Computed values

| crystal | symmetry | method | result |
|---|---|---|---|
| KAcTeSe | R3m | r²SCAN+rVV10 | NN Ac–Se separation 3.14 angstrom; NN Ac–Te separation 3.32 angstrom; NN K–Se separation 3.43 angstrom |
| α-TcCl$_{3}$ | - | r²SCAN+rVV10 | 11 component of the elastic stiffness tensor in Voigt notation 38.5 GPa; 12 component of the elastic stiffness tensor in Voigt notation 18.6 GPa; 13 component of the elastic stiffness tensor in Voigt notation 11.7 GPa; 33 component of the elastic stiffness tensor in Voigt notation 11.7 GPa; 44 component of the elastic stiffness tensor in Voigt notation 11.4 GPa; 14 component of the elastic stiffness tensor in Voigt notation -4.1 GPa |
| MoWScO$_{6}$ | P-31c | r²SCAN+U shifted to the HSE06 gap | calculated absorption edge offset above E$_{g}$ 0.11 eV; threshold energy for direct absorption of 10 per micrometer 2.47 eV; α at 589 nm (direct transitions only) 0.00 per μm; ideal solar cell efficiency for a 0.5 μm thick absorber with direct absorption only 16.7 % |
| Cs2Ag2NpSe4 | C2/m | r²SCAN+rVV10 | electron DOS mass m$_{de}$ 6.8 m_0; N$_{C}$ (300 K) 4.4e+20 cm^-3; spacing of the two lowest conduction bands in the spin channel of the CBM 0.01 eV; hole effective mass 1.2 m_0; hole DOS mass m$_{dh}$ 2.9 m_0; effective valence band density of states (300 K) 1.3e+20 cm^-3 |